First-principles data

LiLa2Ni4Ge3 (lithium lanthanum nickel germanide) (P-4m2); DFT (r2SCAN); density 7.23 g/cc; ΔE vs. competing phases 5 meV per atom; cohesive energy 4.56 eV atom⁻¹; D(E_F) 0.71 per eV per atom